DFT results

1. the gas-phase ion-pair formation e⁻ + AlHI → AlH⁺ + I⁻ + e⁻: PBE0-D3(BJ)//ωB97X-D3(BJ) (remark: not checked against measurements) minimum energy thermochemically required for the reaction at 0 K 7.55 eV